First-principles data

* AgHfZr [P4/nmm]: DFT (PBEsol) (remark: without LO-TO splitting) maximum zone-center phonon frequency (no LO-TO splitting) 177 1/cm
* WO3 [Pm-3m], +2.25% shear strain between [001] and [110]: HISS+SOC (remark: without LO-TO splitting) maximum zone-center phonon frequency (no LO-TO splitting) 616 1/cm
* Y₂La₄O₉ [P3̄m1]: HSE06 hybrid DFT a-axis length 3.834 Å, unit-cell parameter c 18.13 Å, ρ_calc 6.314 g/cc, average nearest-neighbor distance 2.362 Å
* Al₆P₅As [P4̄m2], uniaxially strained by -0.8% along [001]: r2SCAN meta-GGA (remark: without LO-TO splitting) maximum zone-center phonon frequency (no LO-TO splitting) 484 1/cm